Crystal, Symmetry, Case, Method, Remark, Result
Ta₂VPd₉, #123, "Pd_Ta⁰ defect, 24 atoms/cell", DFT (PBEsol), not the ground state, N(E) within ~0.4 eV of E_F 0.619 states/eV per atom; spin polarization near the Fermi level 52.05 %; total magnetization of the cell 2.811 μ_B; max. atomic spin moment m_s 1.813 μ_B
Pb₃SeTe₂, #59, "(010) facet, film 12.7 angstroms in thickness", SG4, -, theoretical band gap 1.00 eV
BiSbTe₃, #160, "nanosheet, layer number N = 1", r2SCAN+D4, doubtful, valence band maximum below the vacuum level 5.30 eV
Y5AgCu2, I4/mcm, "neutral Y vacancy (14-fold site), 32-atom cell, from the pure elements", hybrid DFT (HSE06), doubtful: it includes the strain energy of another functional's geometry, energy of formation 0.95 eV
TaW₃S₆Se₂, #25, "Br_Se defect, substituted fraction x = 1/4", PET-OMat-S (machine-learned potential), doubtful: it includes the strain energy of another functional's geometry, ΔE_sub 0.09 eV
Ta₅Nb₂, #139, "(001) facet, film 11.5 angstroms in thickness", v2-sregTM, -, workfunction 3.77 eV
Co₂MoSi₃, #160, "(11-20) facet, film 7.6 angstroms in thickness", DFT (PBEsol), -, specific surface energy 2.40 J/m^2
RhPCl₂, #156, "nanosheet, 3 layers thick", HISS, -, theoretical band gap 2.13 eV
KLaTi₂O₆, #38, "S_O defect (site 3 of 3), substituted fraction x = 1/24", DD-PBE0, -, theoretical width of the largest electronic gap close to E_F 3.380 eV; theoretical gap between the highest occupied and lowest unoccupied levels 3.380 eV
NaLiZnSe2, C2/m, "(110) surface, 7.6 Å film", TASK, -, valence band maximum below the vacuum level 5.49 eV
LaYGaAl, #216, "Zn_Al defect, substituted fraction x = 1/16", r2SCAN+SOC, -, N(E) within ~0.4 eV of E_F 0.445 states/eV per atom
La₂OSe₂, #36, "(100) facet, film 8.3 angstroms in thickness", DFT (PBEsol), -, valence band maximum below the vacuum level 4.59 eV